First-principles data

Q: What does GGA-PBEsol give for RuV5 in #65 (+0.75% biaxial strain in the (100) plane)?
A: The volume per atom is 13.0 Å³ per atom.